First-principles data

Zn2(SeO3)Cl2 in P21/c
functional: r2SCAN+rVV10
electron effective mass along an axis tilted 20 degrees from [10−1]: 1.4 m_0
electron m* (∥ b): 2.1 m_0
electron effective mass along an axis tilted 20 degrees from [101]: 6.0 m_0

Mn3Rh3Pt2 in Cmmm, orthorhombic
functional: r2SCAN meta-GGA
ρλ product along the least favorable axis: 16.7 ×10⁻¹⁶ Ω m²

Ho3Cu3Sb4 in I-43d, cubic
functional: r2SCAN meta-GGA
density-of-states mass of conduction electrons: 0.41 m_0
conduction-band effective DOS at room temperature: 6.6e+18 cm^-3
spacing of the two lowest CBs: 0.00 eV
hole mass: 0.89 m_0
effective hole mass for density of states calculations: 4.0 m_0
effective density of states in the valence band at room temperature: 2e+20 cm^-3

NaSrRu2O8 in I-4, tetragonal
functional: r2SCAN meta-GGA
NN Ru–O separation: 1.75 Å
NN Na–O separation: 2.56 Å
NN Sr–O separation: 2.57 Å